formula & space group & theory & result & lab value \\
\hline
H12CuSiN2O6 & P-1 & SevenNet-0+D3(BJ) (machine-learned potential) & polycrystalline shear modulus in the Voigt-Reuss-Hill approximation 25.74 GPa; VRH Young's modulus 65.47 GPa; Hill-averaged Poisson ratio 0.272 & - \\
In2CuAgSe4 & Ama2 & PET-OMat-S (machine-learned potential) & polycrystalline shear modulus in the Voigt-Reuss-Hill approximation 15.40 GPa; VRH Young's modulus 41.63 GPa; largest normal-mode wavenumber at the simulation cell's Brillouin-zone center 213.8 cm⁻¹; energy relative to the ordered I-4 structure 34.82 meV/atom; Hill-averaged Poisson ratio 0.352; polycrystalline longitudinal sound velocity 3.510 km s⁻¹ & - \\
GeSSe & P3m1 & LDA & polycrystalline shear modulus in the Voigt-Reuss-Hill approximation 22.24 GPa; VRH Young's modulus 56.90 GPa; elastic tensor component C11 137.0 GPa; elastic tensor component C12 49.61 GPa; elastic tensor component C13 22.95 GPa; elastic tensor component C33 31.72 GPa & - \\
TaSi4C5 & R3m & PET-MAD-S 1.6 (machine-learned potential) & polycrystalline shear modulus in the Voigt-Reuss-Hill approximation 143.4 GPa; VRH Young's modulus 349.1 GPa; elastic tensor component C11 430.3 GPa; elastic tensor component C12 88.01 GPa; elastic tensor component C13 82.48 GPa; elastic tensor component C33 487.6 GPa & - \\
CsKH6HfO6 & R3 & SevenNet-0 (machine-learned potential) & polycrystalline shear modulus in the Voigt-Reuss-Hill approximation 8.38 GPa; VRH Young's modulus 22.95 GPa; elastic tensor component C11 40.34 GPa; elastic tensor component C12 16.25 GPa; elastic tensor component C13 29.27 GPa; elastic tensor component C33 41.85 GPa & - \\
In4GaAlN6 & P3m1 & PET-MAD-S 1.6 (machine-learned potential) & polycrystalline shear modulus in the Voigt-Reuss-Hill approximation 67.46 GPa; VRH Young's modulus 176.6 GPa; elastic tensor component C11 244.9 GPa; elastic tensor component C12 110.5 GPa; elastic tensor component C13 95.80 GPa; elastic tensor component C33 296.9 GPa & - \\
CuFeNi6 & Cmmm & SevenNet-0 (machine-learned potential) & polycrystalline shear modulus in the Voigt-Reuss-Hill approximation 51.54 GPa; VRH Young's modulus 141.1 GPa & - \\
SnPb4Te5 & C2/m & MACE-MPA-0 (machine-learned potential) & polycrystalline shear modulus in the Voigt-Reuss-Hill approximation 20.37 GPa; VRH Young's modulus 51.83 GPa & - \\
NbTaSi2 & P4/mmm & PET-OMat-S (machine-learned potential) & polycrystalline shear modulus in the Voigt-Reuss-Hill approximation 42.24 GPa; VRH Young's modulus 115.5 GPa; elastic tensor component C11 201.4 GPa; elastic tensor component C12 171.9 GPa; elastic tensor component C13 57.62 GPa; elastic tensor component C33 323.9 GPa & - \\
WNb2CN2 & P3m1 & MACE-MPA-0 (machine-learned potential) & polycrystalline shear modulus in the Voigt-Reuss-Hill approximation 129.6 GPa; VRH Young's modulus 346.2 GPa; elastic tensor component C11 548.7 GPa; elastic tensor component C12 251.8 GPa; elastic tensor component C13 230.2 GPa; elastic tensor component C33 656.7 GPa & - \\
R8 Ge & - & MACE-MPA-0 (machine-learned potential) & polycrystalline shear modulus in the Voigt-Reuss-Hill approximation 31.34 GPa; VRH Young's modulus 81.13 GPa; structural energy difference relative to the P63/mmc form 132.9 meV/atom; Hill-averaged Poisson ratio 0.294; estimated Vickers hardness (empirical correlation) 4.732 GPa; polycrystalline longitudinal sound velocity 4.389 km s⁻¹ & Ge (Fd-3m): shear modulus = 54.8 GPa, Young's modulus = 131.6 GPa (isotropic aggregate from single-crystal elastic constants), longitudinal speed of sound = 5.5 km/s (single crystal); Ge (diamond cubic, Fd-3m): Poisson's ratio = 0.278 (125 to 375 K); Ge (diamond, Fd-3m): Vickers hardness = 780 kgf/mm² \\
AlScBi2O6 & P4/mmm & PBEsol & polycrystalline shear modulus in the Voigt-Reuss-Hill approximation 97.92 GPa; VRH Young's modulus 249.0 GPa; elastic tensor component C11 317.5 GPa; elastic tensor component C12 131.5 GPa; elastic tensor component C13 102.1 GPa & - \\
Ga4PAs2Sb & Pmm2 & MACE-MPA-0 (machine-learned potential) & polycrystalline shear modulus in the Voigt-Reuss-Hill approximation 32.87 GPa; VRH Young's modulus 83.69 GPa; Hill-averaged Poisson ratio 0.273; estimated Vickers hardness (empirical correlation) 4.963 GPa; polycrystalline longitudinal sound velocity 4.604 km s⁻¹; polycrystalline transverse sound velocity 2.573 km s⁻¹ & - \\
W5Ge3 & P63/mcm & PET-OMat-S (machine-learned potential) & polycrystalline shear modulus in the Voigt-Reuss-Hill approximation 59.13 GPa; VRH Young's modulus 162.5 GPa; elastic tensor component C11 303.9 GPa; elastic tensor component C12 197.6 GPa; elastic tensor component C13 144.0 GPa; elastic tensor component C33 361.1 GPa & - \\
Ta2Hf4CN5 & P-3m1 & PET-OMAD-S (machine-learned potential) & polycrystalline shear modulus in the Voigt-Reuss-Hill approximation 146.7 GPa; VRH Young's modulus 370.6 GPa; elastic tensor component C11 479.1 GPa; elastic tensor component C12 161.0 GPa; elastic tensor component C13 148.4 GPa; elastic tensor component C33 475.8 GPa & - \\
ordered SnS1.25Te0.75 & Cm & PET-OMat-S (machine-learned potential) & polycrystalline shear modulus in the Voigt-Reuss-Hill approximation 18.01 GPa; VRH Young's modulus 45.64 GPa; Hill-averaged Poisson ratio 0.267; polycrystalline longitudinal sound velocity 3.353 km s⁻¹; polycrystalline transverse sound velocity 1.891 km s⁻¹; Debye characteristic temperature from elastic data 206.3 K & - \\